{"compound": "bare Ru(0001) versus methylated amorphous SiO2 (a model of SiOCH), with 2.8 Si-CH3 and 1.4 OH per nm²", "system": "initial uptake of tricarbonyl(trimethylenemethane)ruthenium after the inhibitor CF3COOH (100 Pa; a layer with a one-molecule gap in each cell wherever it stays), precursor at 10 Pa", "method": "transition-state theory on optB88-vdW//r²SCAN+rVV10 (no better than guessing on published processes)", "remark": "r2SCAN+rVV10 missed its lab check on sticking probabilities; first steps on ideal surfaces, not a film's selectivity; one patch of a glass that a learned potential made; the slab may have a lower form; this approach missed its lab check on selectivity", "log10 of the uptake selectivity for Ru(0001) over SiOCH (ratio of rates) at 150 °C": -21.0}